Simulation summary

## orthorhombic V10SrO15 in Cmce, +3% uniaxial strain along [010]
MACE-MPA-0 (machine-learned potential) results
strain energy Es: 4.702 meV atom⁻¹
σ (uniaxial, tension positive): 4.466 GPa

## tetragonal BiNiPd6 in P4/mmm, +2% uniaxial strain along [001]
DFT-LDA results
strain energy Es: 1.129 meV atom⁻¹
σ (uniaxial, tension positive): 1.184 GPa

## monoclinic CuPt in C2, -3.6% biaxial strain in the (100) plane
DFT (PBEsol) results
strain energy Es: 49.52 meV atom⁻¹
⟨σ∥⟩ (tension positive): -17.54 GPa

## triclinic Co2Zr2HfSc2 in P1, +2% uniaxial strain along [100], other dimensions held
PET-OMat-S (machine-learned potential) results
strain energy Es: 3.006 meV atom⁻¹
σ (uniaxial, tension positive): 2.450 GPa

## monoclinic C8H6S2 in P2_1/c, +0.75% uniaxial strain along [001]
r2SCAN+D3(BJ) results
strain energy Es: 0.018 meV atom⁻¹
σ (uniaxial, tension positive): 0.051 GPa

## rhombohedral Mg2Pb3Se5 in R-3m, +1% biaxial strain in the (11-20) plane
MACE-MPA-0 (machine-learned potential) results
strain energy Es: 1.320 meV atom⁻¹
⟨σ∥⟩ (tension positive): 0.793 GPa

## rhombohedral CaSrNaKI6 in R3, +2% uniaxial strain along [11-20], other dimensions held
DFT (PBEsol) results
strain energy Es: 1.061 meV atom⁻¹
σ (uniaxial, tension positive): 0.441 GPa

## rhombohedral Zn2CdMgO4 in R3m, +2% biaxial strain in the (11-20) plane
DFT (PBEsol) results
strain energy Es: 6.165 meV atom⁻¹
⟨σ∥⟩ (tension positive): 4.018 GPa

## tetragonal Co2Mn2Y in I4/mmm, +1% biaxial strain in the (110) plane, other dimensions held
MACE-MPA-0 (machine-learned potential) results
strain energy Es: 1.909 meV atom⁻¹
⟨σ∥⟩ (tension positive): 1.962 GPa

## tetragonal AlNi4Zr5 in P4/m, -1.6% uniaxial strain along [110]
MACE-MPA-0 (machine-learned potential) results
strain energy Es: 1.139 meV atom⁻¹
σ (uniaxial, tension positive): -1.309 GPa

## L12 SnPd3, +3% biaxial strain in the (111) plane
PET-OMAD-S (machine-learned potential) results
strain energy Es: 20.78 meV atom⁻¹
⟨σ∥⟩ (tension positive): 6.496 GPa

## hexagonal Re2U in P6_3/mmc, +2% uniaxial strain along [0001]
DFT (PBEsol) results
remark: doubtful
strain energy Es: 3.779 meV atom⁻¹

## BiO2 in C2/c, +3% biaxial strain in the (100) plane
MACE-MPA-0 (machine-learned potential) results
strain energy Es: 11.30 meV atom⁻¹
⟨σ∥⟩ (tension positive): 3.670 GPa

## trigonal Ga2In4P5As in P3m1, +1.5% uniaxial strain along [1-100]
GFN1-xTB (tight binding) results
strain energy Es: 1.267 meV atom⁻¹
σ (uniaxial, tension positive): 1.103 GPa

## orthorhombic SnZrPb2O6 in Pmm2, +2% biaxial strain in the (001) plane, other dimensions held
SevenNet-l3i5+D3(BJ) (machine-learned potential) results
strain energy Es: 11.05 meV atom⁻¹
⟨σ∥⟩ (tension positive): 5.864 GPa

## orthorhombic cesium lead tribromide in Cmcm, +2% uniaxial strain along [100]
r2SCAN meta-GGA results
strain energy Es: 0.942 meV atom⁻¹
σ (uniaxial, tension positive): 0.410 GPa

## orthorhombic H3GaNF3 in Aem2, +2.25% biaxial strain in the (010) plane
r2SCAN meta-GGA results
strain energy Es: 1.671 meV atom⁻¹
⟨σ∥⟩ (tension positive): 1.775 GPa

## tetragonal mercury chromite in I4_1/amd, -3% biaxial strain in the (100) plane
PET-OMat-S (machine-learned potential) results
remark: doubtful
strain energy Es: 15.70 meV atom⁻¹
⟨σ∥⟩ (tension positive): -6.976 GPa

## orthorhombic NiPt in Pmmn, +2% uniaxial strain along [001]
CHGNet 0.3.0 (machine-learned potential) results
strain energy Es: 1.169 meV atom⁻¹
σ (uniaxial, tension positive): 1.307 GPa

## monoclinic gallium sesquisulfide in Cm, -0.8% uniaxial strain along [001]
DFT (PBEsol) results
strain energy Es: 0.230 meV atom⁻¹
σ (uniaxial, tension positive): -0.257 GPa

## wurtzite MnTe in P63mc, +2% biaxial strain in the (10-10) plane
SevenNet-0 (machine-learned potential) results
remark: not the ground state
strain energy Es: 3.171 meV atom⁻¹
⟨σ∥⟩ (tension positive): 0.823 GPa

## orthorhombic perovskite potassium niobium oxide, +4.5% shear strain between [001] and [100]
HSE06 hybrid DFT results
strain energy Es: 7.059 meV atom⁻¹
shear component of the stress tensor: 3.994 GPa

## monoclinic Mo2La2C3 in C2/m, -1.5% biaxial strain in the (100) plane
r2SCAN meta-GGA results
strain energy Es: 4.470 meV atom⁻¹
⟨σ∥⟩ (tension positive): -2.872 GPa

## tetragonal Sn8GePb7 in P-4, -2.4% biaxial strain in the (110) plane, other dimensions held
r2SCAN meta-GGA results
remark: doubtful
strain energy Es: 12.31 meV atom⁻¹

## CuIn2Bi in R3m, +2.4% biaxial strain in the (0001) plane, other dimensions held
DFT (PBEsol) results
remark: doubtful
strain energy Es: 9.974 meV atom⁻¹

## K3NaNb4O12 in Im-3m, -1.2% biaxial strain in the (111) plane
PET-OMat-S (machine-learned potential) results
strain energy Es: 3.640 meV atom⁻¹
⟨σ∥⟩ (tension positive): -3.688 GPa

## orthorhombic tridymite (silicon dioxide) in C222_1, +0.8% biaxial strain in the (010) plane
TM results
strain energy Es: -0.045 meV atom⁻¹
⟨σ∥⟩ (tension positive): 0.293 GPa

## rhombohedral ZnSnPb5Se7 in R3m, -1% uniaxial strain along [0001]
GFN1-xTB (tight binding) results
strain energy Es: 0.288 meV atom⁻¹
σ (uniaxial, tension positive): -0.359 GPa

## monoclinic ruthenium oxide in C2/m, +1% biaxial strain in the (001) plane
GFN1-xTB (tight binding) results
strain energy Es: 1.471 meV atom⁻¹
⟨σ∥⟩ (tension positive): 1.962 GPa

## rhombohedral V2Ti2C3 in R3m, +2% biaxial strain in the (0001) plane, other dimensions held
GFN1-xTB (tight binding) results
strain energy Es: 13.37 meV atom⁻¹
⟨σ∥⟩ (tension positive): 8.783 GPa

## cubic AsTe in Fm-3m, +2.4% shear strain between [001] and [110]
r2SCAN meta-GGA results
remark: doubtful: the k-mesh, or the interpolation on it, may be too coarse
strain energy Es: 0.253 meV atom⁻¹
shear component of the stress tensor: 0.197 GPa

## tetragonal Al5Cu2Ni2Rh in P4mm, +0.5% biaxial strain in the (001) plane
SevenNet-l3i5 (machine-learned potential) results
strain energy Es: 0.140 meV atom⁻¹
⟨σ∥⟩ (tension positive): 0.351 GPa